DFT results

Within r2SCAN, a Zn atom (bonded to 4 O; 3.50 Å from the defect) at interstitial H (charge -1; as a hydroxyl; nearest metals Zn at 2.6 Å, Zn at 2.6 Å, In at 2.7 Å, Ga at 2.8 Å and Ga at 3.1 Å) in amorphous InGaZnO4 of low density (4.75 g/cm³) (remark: not checked against measurements; a learned potential made the glass; metals trap two of the electrons, and in HSE06 such forms are almost never as stable as charge +1; without the cell's charged background, about 0.2 eV higher per unit of positive charge; with the core hole its sign may differ) is found to have an initial-state contribution to the Zn 1s binding energy shift from the average over Zn atoms in the defect-free film of -0.44 eV and a Zn 1s binding energy shift without final-state effects, relative to the same atom in the absence of the defect of 0.09 eV. Within TASK on r2SCAN+rVV10 geometries, a shorted capacitor of tetragonal (P4mm) PbTiO3 (001) between TiN(001) electrodes (16 cation planes thick, ending in TiO2 below and PbO above, rock-salt TiN strained to fit the film, abrupt single-domain model, polarized away from the top interface) (remark: not checked against measurements; the electrode is strained by up to 8.1%; sensitive to the k-mesh; carriers spilled into the film in r2SCAN+rVV10, so barriers and fields reflect a pinned band edge, not the interface) is found to have an out-of-plane electric field Ez inside the film (negative if antiparallel to P) of -0.5 MV/cm. SiBr2N(CH3)2(ads) → SiBrN(CH3)2(ads) + Br(ads) on Si-terminated tetragonal WSi2(112) was studied in rev-vdW-DF2 (remark: this method missed its lab check), where its Ea from the adsorbed reactant equals 0.11 eV. Ta(Hf) substitutional point defect at the 180° domain wall with (100) wall plane in FE orthorhombic Pca2_1 Hf0.5Zr0.5O2 (with the tetragonal pattern reversed and the polar layers in register, cations ordered in planes that alternate along c, charge +1, defect at (0, 0, 0) of the non-polar parent's cell, one defect per 51 Å² of wall, wall moving with oxygen crossing the cation plane) was studied in r2SCAN on r2SCAN+rVV10 geometries (remark: not checked against measurements), where its Eb of the pristine domain wall (same wall area) equals 0.105 eV. Within RPBE + transition-state theory with r2SCAN vibrations, the Sc vacancy on Al/Sc-terminated C15 Al2Sc(110) (ideal cut, lowest-energy termination) (remark: the same calculation in r2SCAN missed its lab check on pure metals' adatoms; this ideal face wouldn't be stable in equilibrium) is found to have a log10 of the defect diffusion coefficient along [-110] in cm²/s at 300 °C of -10.5, a decimal logarithm of the thickness-weighted surface mass diffusivity δD in cm³/s at 100 °C, [-110] direction, in the stoichiometric crystal of -28.1, a decimal logarithm of the thickness-weighted surface mass diffusivity δD in cm³/s at 300 °C, [-110] direction, in the stoichiometric crystal of -21.6 and a decimal logarithm of the thickness-weighted surface mass diffusivity δD in cm³/s at 400 °C, [-110] direction, in the stoichiometric crystal of -19.8. Within ωB97X-D3(BJ), gaseous SiMe2(NHSiMe3)⁻ (singlet, anion of: dimethyl(trimethylsilylamido)silicon) is found to have a zero-point vibrational energy of 5.418 eV. a 3-atom Cu cluster on α-cristobalite SiO2(101) with 4.9 NH2 per nm² (unreacted with the surface) was studied in rev-vdW-DF2 (remark: the same calculation in r2SCAN+rVV10 missed its lab check; may include a change of the surface itself; the surface is metastable, as it has a lower form; the flat form isn't level), where its energy of the heaped or upright form less the flat-lying form equals -0.08 eV. Within HSE06, W-doped monoclinic HfO2 (P21/c) with 6.25% of cation sites doped and charge-compensating cation vacancies on 3.12% of cation sites (zero pressure, one Hf29W2O64 SQS) (remark: not checked against measurements) is found to have a theoretical bandgap (counting any defect levels) of 3.96 eV.